When YCuSnS₃ (Ama2, orthorhombic) is calculated with BEEF-vdW, the calculated Eg is 1.58 eV.
We ran HISS on Nb₄Ta₃Mo₂ (P3̄m1, trigonal) (in the unit cell of Nb₄W₃Mo₂) and found that its calculated Eg is 0.00 eV.
We ran r2SCAN on InGaB2Sb4 (Amm2) and found that its calculated Eg is 0.00 eV.
We ran HSE06 on ordered Si₀.₅Ge₀.₅ (Imm2, orthorhombic) and found that its calculated Eg is 1.07 eV. Experiment gives Si0.5Ge0.5 (alloy, amorphous) an optical gap of 1.45 eV (film, hydrogenated a-Si,Ge:H, about 50 at.% Ge, glow discharge, Tauc plot).
We ran HSE06+D3(BJ) on Zn₃Sb₆Se₂S (Cm, monoclinic) and found that its calculated Eg is 0.49 eV.
When RbBiSe₂ (R3̄m, rhombohedral) is calculated with B3LYP, the calculated Eg is 2.12 eV.
When Sr₂LuWO₆ (C2/m, monoclinic) is calculated with HSE06, the calculated Eg is 0.00 eV.
When Rb₂AuLiSe₂ (C2/m, monoclinic) is calculated with MS2, the calculated Eg is 2.23 eV.